First-principles data

cesium tetrafluoromanganate(II) (Cs2MnF4) in No. 139; DFT (r2SCAN); formation enthalpy: -3.00 eV atom⁻¹
Sb4Se3Te3 in R-3m; DFT-LDA (remark: doubtful: it includes the strain energy of another functional's geometry); formation enthalpy: -0.19 eV atom⁻¹
Mg2AgH5 in Cmcm; DFT (PBEsol); formation enthalpy: 0.01 eV atom⁻¹
LiRuO3 in No. 148; r2SCAN+rVV10 (remark: doubtful: it includes the strain energy of another functional's geometry); formation enthalpy: -1.44 eV atom⁻¹